DFT results

Crystal, Space group, Case, Method, Remark, Electron effective mass [electron masses]
TiHf2S3Se3, "Cm, #8", -, r²SCAN+D3(BJ), -, 0.56
Zn2HgCd2Te5, "Cm, #8", -, DFT (PBE), -, 0.04
ScYF6, "Fm-3m, #225", -, DFT (LDA), doubtful, 1.80
PbSb2Te4, -, nanosheet, LAK, -, 0.12
Ga2InAl7P10, "Pm, #6", -, r²SCAN+D3(BJ)-ATM, doubtful, 0.35
α-GeSe, Pnma, "sheet, 2 layers", DFT (LDA), -, 0.17
Li2ZnSiGeO6, P2, -, DFT (PBE), -, 0.48
SnSi3SSe7, "P1, #1", -, r²SCAN+D3(BJ), -, 1.28
ZnPS3, "C2/m, #12", "nanosheet, 2 layers", PBE+D3(BJ), -, 0.24
MgCl2, Pmma, "sheet, 3 layers", r²SCAN+D3(BJ), -, 0.37
Ga3ScO6, "R3, #146", -, WC, -, 0.31
Nb3TaK4S12, "R3m, #160", -, MS2, -, 0.51
SrCaBr4, R-3m, -, rev-vdW-DF2, -, 0.30
Zn4Zr2SiGeN8, P1, -, DFT (r2SCAN), -, 0.38
Al4As3P, P-43m, -, DFT (PBEsol), -, 0.30
Al2SnO4, "Ama2, #40", -, DFT (r2SCAN), doubtful, 0.87